V_As near the interface of coherently strained In₀.₅Ga₀.₅As on InP(001), 6.6 Å into the In0.5Ga0.5As from interface 1, at a site bonded to 2 Ga + 2 In by HSE06 (remark: one site in one model) -> net spin moment, q = 0 1 Bohr magnetons, shortest In–In internuclear distance across the vacancy with defect charge q = 0 3.02 Å, largest Hirshfeld atomic magnetic moment, on Ga, in charge state 0 0.34 Bohr magnetons
polar Pca2₁ Hf₀.₅Zr₀.₅O₂ containing Er on 6.25% of cation sites together with compensating O-site vacancies on 1.56% of O sites, (111) film at -2% biaxial strain, one quasi-random Hf15Zr15Er2O63 cell, uniform polarization reversal with oxygen crossing the cation planes, through Pbcm by HSE06 on r2SCAN+rVV10 geometries (remark: 4f levels left out) -> computed Eg (at the transition state) 4.8 eV
monoclinic ZrO₂, iridium incorporated on the zirconium sublattice, net spin 0 μB at charge -1 and 1 μB at charge -2 by HISS (remark: a lower electronic state was found; one charge is never the lowest (negative U); such values missed their lab check) -> vertical optical ionization energy, electron to the conduction band, initial charge state -2 4.10 eV
*Al(CH₂CHCH₂)(C₂H₅)₂ → *Al(C₂H₅)₂ + *CH₂CHCH₂ on the Al-terminated (101̄1) facet of Ni₂Al₃ by RPBE//rev-vdW-DF2 -> energy barrier for the surface reaction from the adsorbed initial state 0.00 eV, Ea,app (from the gas-phase reactant) -0.99 eV